Calculated properties

Calculations on Ga2ZnCuY4 [R-3m, No. 166] (on the lattice of Sc4CuZnGa2) with r2SCAN meta-GGA yield a calculated band gap Eg of 0.00 eV.

With r2SCAN meta-GGA, we obtain for Al4In2P3Sb3 [P3m1, No. 156] (-3% biaxial strain in the (0001) plane, other dimensions held) a calculated band gap Eg of 0.00 eV.

Calculations on C6H6N2O4Se [Cc, No. 9] (on the lattice of C6H6N2O4S) with r²SCAN+D4 yield a calculated band gap Eg of 2.88 eV.

With HSE06 hybrid DFT, we obtain for ZnHg5S3Se3 [P3m1, No. 156] a calculated band gap Eg of 0.24 eV.

Calculations on C4H5N3Se5 [P-1] with HISS yield a calculated band gap Eg of 1.74 eV.

With HSEsol, we obtain for TiHfPb2O6 [Fm-3m, No. 225] a calculated band gap Eg of 3.52 eV.

Calculations on InFeSc3 [Pm-3m, No. 221] with HSE06 hybrid DFT yield a calculated band gap Eg of 0.00 eV.

Calculations on Mg4Zn3CdS8 [C2] with r2SCAN meta-GGA yield a calculated band gap Eg of 3.17 eV.

With HSE06 hybrid DFT, we obtain for Sc3Ga2InN6 [Amm2, No. 38] a calculated band gap Eg of 1.43 eV.

With GGA-PBEsol, we obtain for Tl2LiMnH6 [P-3m1] a calculated band gap Eg of 0.00 eV.

With PBEsol+DMFT, we obtain for Nb2TaSi6 [C222, No. 21] a calculated band gap Eg of 0.00 eV.

In the lab, unstrained GaCd2AgSe4 (phase not stated) shows a band gap of 1.7 eV (293 K, approximate value). With r²SCANh, we obtain for GaCd2AgSe4 [Cm, No. 8] (-1% biaxial strain in the (010) plane) a calculated band gap Eg of 0.66 eV.